According to r²SCAN+rVV10, a sheet of Zr2TiSe6 (C2/m) (2 layers) has a conduction band minimum below the vacuum level of 5.4 eV.
At the DFT-PBE level, the neutral point defect V_Ge in Si2CGe (P3m1) (36-atom host supercell) shows an electronic DOS in a window of about ±0.4 eV centered on the Fermi energy of 0.179 states/eV per atom.